{"formula": "Bi2MgPb", "sg": "P4/mmm", "case": "+2.4% biaxial strain in the (001) plane", "xc": "LDA", "volume [Å^3/atom]": 28.3}
{"formula": "Fe4CoPtNi4", "sg": "Pm", "case": "+4.5% biaxial strain in the (001) plane", "xc": "EAM (force field)", "energy difference ΔE with respect to the unstrained lattice [meV/atom]": 37.76, "direction-averaged in-plane stress σip (positive for tension) [GPa]": 10.30}